Formula  System  Functional  Remark  Result
AlN(10-10), with one NH2 on each top Al and one H on each top N  Al atom (bonded to 3 C, and to N of the surface) of intact adsorbed AlMe3, coverage 1.08 per nm²  r2SCAN+rVV10  -  shortest bond length Al-C 1.97 Å; longest bond length Al-C 2.00 Å; bond length Al-N (to the surface) 2.03 Å; height above the adsorbate-free surface's top heavy atom 1.8 Å
clean Ta(110) surface  Al atom (in C2H5Al; bonded to 2 C, and to 3 Ta of the surface) of reacted AlMe2Cl (split into C2H5Al (on Ta), H (on Ta) and Cl (on Ta)), coverage 0.81 per nm²  r2SCAN+rVV10  other products may be lower  shortest bond length Al-C 1.95 Å; longest bond length Al-C 2.21 Å; shortest bond length Al-Ta (to the surface) 2.70 Å; longest bond length Al-Ta (to the surface) 3.04 Å; height above the adsorbate-free surface's top heavy atom 2.2 Å